r²SCAN run on spinel Cr2CdSe4 finished: DOS effective mass m_d* of the conduction band = 1.0 m₀, CB effective density of states at 300 K = 2.6e+19 cm^-3, splitting between the lowest CB and the next like-spin CB = 0.00 eV, absolute energy difference between the majority- and minority-spin conduction band edges = 0.09 eV, effective hole mass = 2.3 m₀, m_h* (DOS) = 3.7 m₀
r²SCAN run on Sr2CuReO6 in C2/m finished: E above hull = 50 meV atom⁻¹, E_coh = 5.45 eV per atom, density ρ = 6.89 g/cm3, heat of formation with spin-orbit effects included = -2.233 eV per atom
r²SCAN run on Sr2Pt7O18 in P-1 finished: plasma frequency ω_p = 0.28 eV, RMS Fermi velocity = 0.57 ×10⁵ m/s, resistivity–mean free path product (ρλ) = 389 ×10⁻¹⁶ Ω m², ω_p,min = 0.20 eV, highest plasma frequency ω_p in any direction = 0.37 eV, resistivity scaling figure of merit ρλ for the best axis = 248 ×10⁻¹⁶ Ω m²
r²SCAN run on AlZr6C4 in Cmcm finished: R(450 nm) = 44 %, R(550 nm) = 45 %, R(633 nm) = 43 %, R(650 nm) = 43 %
r²SCAN run on Pd6Ni6Y in Immm finished: saturation magnetization = 0.35 T, electron spin polarisation at ε_F = -74 %
r2SCAN+rVV10 run on SrPdBi in P63/mmc finished: E_f = -0.79 eV per atom
r²SCAN run on rubidium-intercalated graphite (RbC8) finished: occupation n_4p per Rb atom = 6.0, occupied Rb 4p band center relative to the Fermi level = -13.62 eV, occupation n_2p per C atom = 2.9, occupied C 2p band center relative to the Fermi level = -7.97 eV
r²SCAN run on Pt2RhCo5 in I4mm finished: density ρ = 12.9 g/cm3
r2SCAN+rVV10 run on GaHg3Br in C2 finished: plasma frequency ω_p = 3.46 eV, RMS Fermi velocity = 7.61 ×10⁵ m/s, resistivity–mean free path product (ρλ) = 33.7 ×10⁻¹⁶ Ω m², ω_p,min = 2.09 eV, highest plasma frequency ω_p in any direction = 5.21 eV, resistivity scaling figure of merit ρλ for the best axis = 16.4 ×10⁻¹⁶ Ω m²
r²SCAN run on MgSr4Si2N6 in Fddd finished: EFG tensor eigenvalue V_zz for Mg = 5.19 ×10²¹ V/m², EFG asymmetry (Mg) = 0.14, Mg NQCC (absolute value) = 25.0 MHz, highest-frequency Mg NQR line = 7.46 MHz, EFG tensor eigenvalue V_zz for Si = 2.99 ×10²¹ V/m², EFG asymmetry (Si) = 0.50
r²SCAN run on AuAg3Sc in Cm finished: 400–700 nm absorption cross section per volume of a sphere in water in the small-particle limit = 17 μm²/μm³, 700–1350 nm absorption cross section per volume of a sphere in water in the small-particle limit = 3.7 μm²/μm³
r2SCAN+rVV10 run on PaBr2Cl2 in Cmmm finished: effective mass of holes in the c direction = 2.9 m₀
r2SCAN+rVV10 run on Tl2CdSiSe4 in I-42m finished: shortest Si–Se bond length = 2.30 Å, shortest Cd–Se bond length = 2.68 Å, shortest Tl–Se bond length = 3.30 Å
r2SCAN+rVV10 run on Tl3BSe3 in P2_1/m finished: m_e* = 0.30 m₀
r2SCAN+rVV10 shifted to the HSE06 gap run on In2ScTlBr6 in R-3 finished: n(E ⊥ c) at 589 nm = 2.27, refractive index n_c at 589 nm = 2.25
r²SCAN run on GaAg in R-3m finished: plasma frequency ω_p = 8.04 eV, RMS Fermi velocity = 12.4 ×10⁵ m/s, resistivity–mean free path product (ρλ) = 9.77 ×10⁻¹⁶ Ω m², ω_p,min = 7.65 eV, highest plasma frequency ω_p in any direction = 8.22 eV, resistivity scaling figure of merit ρλ for the best axis = 9.38 ×10⁻¹⁶ Ω m²
r2SCAN+rVV10 run on TlRbCs2I4 in P2/m finished: m_e* = 0.61 m₀
r²SCAN run on SrLa2Si2 in P4/mbm finished: B_0 = 53 GPa
r²SCAN run on SnIr2Mg4Si in P-6m2 finished: Im ε_inter at ħω = 3 eV = 6.7, Im ε_inter at ħω = 5 eV = 9.1
r²SCAN run on In4ZnAg in P4/mmm finished: unscreened Drude plasma frequency ħω_p = 7.46 eV, unscreened plasma energy (minimum over polarisation directions) = 7.13 eV, lowest plasmon frequency = 10.81 eV, plasmonic quality factor −ε_1/ε_2 at 633 nm = 1.8, fraction of incident sunlight absorbed by an opaque specimen = 18 %, visible light transmittance of a 10 nm film = 17 %
r2SCAN+rVV10 run on OsTl2Br6 in I4/mmm finished: E_f = -0.60 eV per atom
r2SCAN+rVV10 run on ThNa2GeSe4 in P2/m finished: Ge NQCC (absolute value) = 9.41 MHz, highest-frequency Ge NQR line = 1.57 MHz
r²SCAN run on NbTaB in Cmcm finished: calculated band gap with SOC = 0.00 eV
r²SCAN run on SnZn2IrBa in P4/mmm finished: shortest Ir–Zn bond length = 2.47 Å, shortest Ir–Sn bond length = 2.53 Å, shortest Ba–Sn bond length = 3.49 Å
r²SCAN run on Ru2Y5Sb in I4/mcm finished: Im ε_inter at ħω = 3 eV = 14, Im ε_inter at ħω = 5 eV = 7.3
r²SCAN run on Au2Ag3Mg in Cmmm finished: worst-axis ρ_0λ = 11.0 ×10⁻¹⁶ Ω m²
r²SCAN run on EuC10 in Im-3 finished: R(450 nm) = 38 %, R(550 nm) = 45 %, R(633 nm) = 48 %, R(650 nm) = 49 %
r²SCAN run on Zn2TeO5 in C2/c finished: bulk modulus divided by modulus of rigidity = 3.32, longitudinal wave speed c_L = 5.83 km/s, S-wave velocity V_S = 2.70 km/s, mean acoustic wave velocity = 3.04 km/s, Debye temperature (Θ_D) = 405 K, minimal lattice thermal conductivity (k_min) = 1.3 W/m·K
r²SCAN run on In4Au4Sr3 in Immm finished: shortest Au–In bond length = 2.83 Å, shortest Sr–Au bond length = 3.33 Å
r²SCAN run on In3AuCa2 in Pmm2 finished: 400–700 nm absorption cross section per volume of a sphere in water in the small-particle limit = 24 μm²/μm³, 700–1350 nm absorption cross section per volume of a sphere in water in the small-particle limit = 3.4 μm²/μm³
r2SCAN+rVV10 run on MgYLa2Te5 in Cmc2_1 finished: density of electronic states at ε_F = 0.32 per eV per atom
r2SCAN+U run on NbCrAlO6 in P4_2nm finished: occupation n_3p per Al atom = 0.6, VBM-referenced center of mass of the occupied Al 3p partial DOS = -4.65 eV, occupation n_3d per Cr atom = 3.9, VBM-referenced center of mass of the occupied Cr 3d partial DOS = -3.18 eV, occupation n_4d per Nb atom = 2.4, VBM-referenced center of mass of the occupied Nb 4d partial DOS = -4.47 eV